Q: What does PBEsol give for Sc3Ge7 (scandium germanide) in #65?
A: The magnetic moment is 0.00 μB per atom.

Task: estimate the RPA, on RPBE's structures result for intermetallic SrCoAl4(001) in #51 (sites: 1).
Answer: RPA adsorption energy of H -0.66 eV

Q: What does HSE06 give for Bi2ZrO5 (bismuth zirconium oxide) in #62?
A: The theoretical electronic band gap is 2.41 eV.

Task: estimate the r2SCAN+rVV10 result for Rb4AuS in P4/nmm.
Answer: formation energy per atom -0.55 eV/atom

Q: What does HSE06+D3 give for LaGaTe2 in R-3m?
A: The atomic volume is 33.9 Å³/atom.

Task: estimate the r2SCAN+rVV10 result for Br3FU in #12 (remark: the magnetic order is undecided).
Answer: magnetic moment 0.40 μB per atom

Q: What does r2SCAN give for Y2RhSi2 in C2/m?
A: The largest atomic magnetic moment is 0.17 Bohr magnetons, the net magnetization is 0.07 T and the magnitude of the spin polarization at the Fermi level is 29 %.

Q: What does r2SCAN+D4 give for CI3Th2(010) in #60?
A: The surface energy γ is 0.16 J/m2.

Q: What does r2SCAN give for Mo11FeSi24 in C2?
A: The modulus of rigidity is 156 GPa and the Young's modulus (Y) is 376 GPa.

Task: estimate the r2SCAN, for one domain at 0 K result for CuPt-ordered AlAs2Ga.
Answer: unsigned longitudinal piezoelectric modulus d in the c direction 1.3 pC/N

Q: What does r2SCAN give for intermetallic Mn2Fe7 in #164?
A: The largest atomic magnetic moment is 3.49 Bohr magnetons, the net magnetization is 2.70 T and the E(lowest non-FM order) − E(FM) is 54.1 meV per magnetic atom.

Task: estimate the r2SCAN result for intermetallic LaAu3Sn2 in #191.
Answer: density ρ 11.45 g/cm3, energy above the lowest-energy combination of other phases 231 meV/atom, E_coh 3.80 eV/atom and density of states at the Fermi level 0.50 per eV per atom

Task: estimate the PBEsol result for the (10-10) surface of La2Pd6P3 in P-62m.
Answer: surface energy γ 1.20 J/m2

Task: estimate the r2SCAN result for an interstitial S atom (S_{i}) in Zr2TaC3 (zirconium tantalum carbide) in #139.
Answer: total magnetic moment of the cell with one extra S atom relative to the pristine cell 0.00 Bohr magnetons

Task: estimate the the study of a defect (r2SCAN, against HSE06's band edges) result for an interstitial Ni atom (Ni_{i}) in monoclinic gallium oxide.
Answer: defect formation energy for a midgap Fermi level, minimized over the allowed atomic chemical potentials 2.16 eV and ΔE_f of the interstitial (E_F at mid-gap, μ of the pure element) 2.16 eV

Task: estimate the HSE06 result for Bi3InTe6 (bismuth indium telluride) in #160.
Answer: theoretical electronic band gap 0.35 eV

Task: estimate the r2SCAN result for the (110) surface of ZrFe2SiC in Cmcm.
Answer: work function φ 3.50 eV

Task: estimate the r2SCAN+rVV10, against HSE06's band edges result for Ni on In's site in InAl2As3 in Cc.
Answer: acceptor charge transition level referenced to the VBM 0.59 eV and depth of the defect's deepest level from the nearer band edge 0.59 eV

Q: What does r2SCAN give for intermetallic Li5Ga4 in #164?
A: The atomic volume is 14.8 Å³/atom.

Task: estimate the r2SCAN+rVV10 result for AgAl3P2Te2 in #115.
Answer: K_0 67 GPa

Task: estimate the r2SCAN result for L21 Co2FeSi(211).
Answer: surface energy γ 2.66 J/m2

Task: estimate the r2SCAN with independent particles and HSE06's gap, at long wavelengths result for Ruddlesden–Popper Sr3Ti2O7 in I4/mmm (gap: HSE06, wavelength: 589, thickness: 500).
Answer: index of refraction n(λ → ∞) at the independent-particle level 2.11 and Δn(ω→0) in the IPA 0.026

Q: What does r2SCAN give for intermetallic Li5Bi in #164?
A: The modulus of rigidity is 24 GPa and the Young's modulus (Y) is 53 GPa.

Task: estimate the r2SCAN result for S2Sc3Si in #71.
Answer: atomic volume 18.7 Å³/atom

Q: What does r2SCAN give for Sc2Zr3N4 in P-3m1?
A: The degree of elongation of the equilibrium particle shape is 1.06, the flatness of the Wulff polyhedron is 1, the dominant facet family's share of the equilibrium crystal shape (ECS) area is 92 %, the surface energy weighted by Wulff facet area fractions is 1.48 J/m2, the formation energy of a 5 nm nanoparticle is -1.677 eV/atom and the equilibrium morphology sphericity is 0.82.

Q: What does r2SCAN give for intermetallic MnCo2Ga3 in #123?
A: The mean formation energy of a set of vacancies is 0.35 eV.

Task: estimate the r2SCAN+rVV10 result for La5PS4 in #139.
Answer: degree of elongation of the equilibrium particle shape 1, flatness of the Wulff polyhedron 1.07, surface energy weighted by Wulff facet area fractions 0.81 J/m2, formation energy of a 5 nm nanoparticle -2.163 eV/atom, equilibrium morphology sphericity 0.81 and A({001})/A_total from the Wulff construction 34.9 %

Task: estimate the r2SCAN+D4 result for Hg2O4Si in #70.
Answer: atomic volume 14.0 Å³/atom

Task: estimate the G0W0 with spin-orbit coupling result for barium thiosilicate in #62.
Answer: theoretical electronic band gap 4.90 eV

Q: What does r2SCAN give for Hf15O32Si in #1?
A: The hole polaron level depth (ε_pol − E_VBM) is 2.29 eV and the energy gain upon hole self-trapping is 0.882 eV.

Q: What does r2SCAN give for intermetallic Li8In3(0001) in #166 (remark: on the second side of (0001), next to Li)?
A: The kinetic barrier to dissociation of surface-bound H2 with the r2SCAN meta-GGA is 0.36 eV, the ΔE‡_diss from H2(g) (r²SCAN) is 0.31 eV and the transition-state energy E_TS for dissociative adsorption of H2 (r²SCAN) is 0.31 eV.

Task: estimate the r2SCAN result for Cu2TiSe3 (copper titanium selenide) in #12.
Answer: modulus of rigidity 29 GPa and Young's modulus (Y) 74 GPa